According to DFT-r2SCAN, beta-W-type Nb3In has a D(E) averaged from about 0.4 eV below to about 0.4 eV above EF of 1.265 states/eV per atom.